At the r²SCAN level, the (10-11) surface plane of RbScS2 (rubidium scandium sulfide) (R-3m) shows a surface energy σ of 0.46 J/m^2.
According to r²SCAN+rVV10, Br2 F1 O1 P1(0 1 0) (P21/c) has a surface energy σ of 0.14 J/m^2.